DFT results

When InBr (Cmcm) is measured, the density is 4.96 g/cm³ (orthorhombic). Within r²SCAN+rVV10, indium(I) bromide (InBr) in Cmcm is found to have an energy above the ground-state hull of 0.0 meV/atom, a cohesive energy of 2.81 eV atom⁻¹ and a mass per unit volume of 5.20 g/cm³.
Within r²SCAN+rVV10, SbAs in P213 is found to have a m*_DOS (electrons) of 2.5 m_0, an effective density of states in the conduction band at 300 K of 1e+20 cm⁻³, an energy of the next conduction band above the lowest one of 0.40 eV, a mh of 0.26 m_0, a hole density-of-states effective mass of 1.5 m_0 and a valence-band effective DOS at 300 K of 4.7e+19 cm⁻³.
Bi6AsO12 in R-3 was studied in r²SCAN, where its occupation n_6s per Bi atom equals 1.7, its normalized first moment of the occupied Bi 6s projected density of states about EF equals -8.14 eV, its occupation n_6p per Bi atom equals 1.3, its normalized first moment of the occupied Bi 6p projected density of states about EF equals -3.79 eV, its occupation n_4s per As atom equals 0.7 and its normalized first moment of the occupied As 4s projected density of states about EF equals -9.41 eV.
Cu(CO)(HSO4) in P21/c was studied in r²SCAN+rVV10, where its a-axis hole mass mh,a equals 4.2 m_0 and its hole eff. mass (b direction) equals 5.1 m_0.